RbHg3F9 (P6/mmm) was studied in r²SCAN, where its DOS at the Fermi level (SOC included) equals 0.31 per eV per atom.
Within r²SCAN, YbCoC2 (Amm2) is found to have a mean interband ε″ (800–2500 nm) of 21.